When LiTi2PbO6 (C2/c) is calculated with MACE-MPA-0 (machine-learned potential), the shear modulus (Hill average) is 32.73 GPa, the Young's modulus (Hill average) is 85.11 GPa, the Poisson's ratio (Hill average) is 0.300, the longitudinal speed of sound in a polycrystal is 4.897 km/s, the transverse speed of sound in a polycrystal is 2.618 km/s and the elastic Debye temperature is 360.2 K.